Computed values

When Ag2In3Sn (Fmm2) is calculated with r²SCAN (remark: doubtful), the ΔE_mix vs. I4/mcm AgIn2 and I4/mcm AgSn2 is -16.84 meV per atom.